{"compound": "LaMn2", "space_group": "Fd-3m", "method": "DFT-PBEsol", "remark": "not the ground state", "volume [Å³/atom]": 16.6}
{"compound": "Al4 Co2 Mn1", "space_group": "P4/mmm", "method": "DFT (LDA)", "remark": "not the ground state", "DOS within ~0.4 eV of E_F [states/eV per atom]": 0.667, "spin polarization near the Fermi level [%]": -36.46, "highest spin magnetic moment among all atomic sites [μB]": 1.292, "magnetocrystalline anisotropy energy (positive for an easy axis) [meV per atom]": 0.016, "magnetocrystalline anisotropy constant K (K > 0 for an easy axis) [MJ/m³]": 0.198, "orbital moment of the most magnetic element [μB]": 0.043}
{"compound": "Ge1 O4 Zr1", "space_group": "Cmmm", "method": "MACE-MPA-0 (machine-learned potential)", "elastic Debye temperature θ_D [K]": 617.0}
{"compound": "Br1 Lu1 O1", "system": "sheet, bilayer, 0° twist, Br atop Br", "method": "vdW-DF-C09", "interlayer binding energy E_b of the two sheets [J/m2]": 0.209}
{"compound": "Pt2Co", "space_group": "I4/mmm", "method": "DFT (LDA)", "E_form [eV/atom]": -0.07}
{"compound": "Mg1 N3 P1 Zn1", "space_group": "Cm", "system": "superlattice period 2 + 2", "method": "DFT-HSE06", "effective mass of electrons [m₀]": 0.39}
{"compound": "S1 Te1 W1", "system": "sheet, double layer, interlayer rotation 180°, S at the W top site", "method": "r2SCAN+D3(BJ)", "remark": "doubtful", "electron affinity (EA) [eV]": 3.06}
{"compound": "Fe3 Ni1 Pt4", "space_group": "I4/mmm", "method": "PBEsol+DMFT", "maximum dynamically screened moment of a d shell in the paramagnetic state [μB]": 2.696, "instantaneous d-shell moment (maximum over sites) [μB]": 2.882}